Simulation summary

Q: What does HSE06 hybrid DFT give for Ga$_2$Al$_3$BN$_6$ [R3]?
A: The theoretical largest spacing between adjacent energy levels near the Fermi level is 4.767 eV and the theoretical highest occupied to lowest unoccupied eigenvalue gap is 4.767 eV.

Q: What does rVV10 give for a 2D sheet of MnFeS$_2$ [P-4m2] (4L) (remark: doubtful)?
A: The work function Φ is 5.0 eV.

Task: estimate the r2SCAN meta-GGA result for a neutral Sn-on-Mg antisite (14-fold site) in Mg4PdAg2Sn [R-3m] (32-atom cell, from the pure elements).
Answer: E$_f$ 0.7 eV

Q: What does DFT-LDA give for the (100) surface of TaCoNi [I4mm] (7.8 Å film)?
A: The net magnetization is 0.1 μB per atom.

Task: estimate the r2SCAN meta-GGA result for substitutional Mo on the Co site in cubic Laves phase TiCo$_2$ (substituted fraction x = 1/16).
Answer: cell parameter a 6.637 Å, average distance from the dopant site to its 6 nearest neighbors 2.363 Å and change in average atomic volume 2.713 %

Q: What does GGA-PBEsol give for ZnPb3S4 [Pm-3m]?
A: The mean density of states in a window of roughly ±0.4 eV centred on E$_F$ is 0.177 states/eV per atom, the Hill-averaged shear modulus G$_H$ is 33.13 GPa, the Young's modulus (Voigt–Reuss–Hill average) is 84.64 GPa, the Voigt-Reuss-Hill Poisson ratio ν$_{VRH}$ is 0.278, the speed of sound (longitudinal, polycrystalline) is 3.909 km s⁻¹ and the transverse sound velocity v$_t$ of the polycrystalline aggregate is 2.169 km s⁻¹.

Task: estimate the r²SCAN+SOC result for the (10-10) surface plane of Ti$_3$Ir$_2$Zn$_3$ [P-62m] (18.1 Å thick) (remark: doubtful: it includes the strain energy of another functional's geometry).
Answer: surface energy 2.4 J/m²

Task: estimate the GGA-PBEsol result for the (11-20) surface plane of LuCuZnAs$_2$ [P3m1] (8.1 Å thick).
Answer: surface energy 0.9 J/m²

Q: What does r2SCAN meta-GGA give for substitutional Ca on the Sr site (14-fold site) in Sr$_5$Bi$_2$O$_2$ [P4/mmm] (substituted fraction x = 1/20)?
A: The cell parameter a is 5.083 Å, the cell parameter along the c axis is 10.01 Å, the average distance from the dopant site to its 2 nearest neighbors is 2.269 Å and the change in average atomic volume is -0.758 %.

Q: What does r2SCAN meta-GGA give for the (10-10) surface plane of Mn$_5$Ir [P-62m] (3.8 Å thick) (remark: doubtful)?
A: The net magnetization is 2.0 μB per atom.

Q: What does HSE06 hybrid DFT give for Mg2La8In [C2/m]?
A: The mean density of states in a window of roughly ±0.4 eV centred on E$_F$ is 0.884 states/eV per atom.

Q: What does r²SCAN+SOC give for a neutral N interstitial defect in La$_3$ScSn$_{12}$ [P4/mmm] (relative to the pure elements, supercell of 32 atoms) (remark: doubtful: it includes the strain energy of another functional's geometry)?
A: The E$_f$ is 0.2 eV.

Task: estimate the r2SCAN meta-GGA result for the (10-10) surface plane of CoNi$_2$Zn [R-3m] (5.1 Å thick).
Answer: mean density of states in a window of roughly ±0.2 eV centred on E$_F$ 0.904 states/eV per atom, spin polarisation of the electronic states near the Fermi level -61.51 % and largest local magnetic moment (spin contribution) 2.118 μB

Q: What does DFT-LDA give for substitutional F on the Cl site (2-fold site) in RbCl$_3$ [R-3m] (with 8.33% fluorine)?
A: The theoretical largest spacing between adjacent energy levels near the Fermi level is 1.858 eV and the theoretical highest occupied to lowest unoccupied eigenvalue gap is 1.658 eV.

Task: estimate the HSE12s result for S substituting for Se (site 1 of 3) in Sc8As3Se4 [C2/m] (12.5% S).
Answer: mean density of states in a window of roughly ±0.4 eV centred on E$_F$ 0.367 states/eV per atom

Task: estimate the r2SCAN meta-GGA result for a neutral missing W atom (site 1 of 2) in W$_2$MoAl$_3$N$_6$ [P3m1] (supercell of 48 atoms) (remark: doubtful: the cells may differ in a second way, such as a distortion that only some of them made, so their differences needn't come from the stated change).
Answer: maximum host-atom displacement 0.363 Å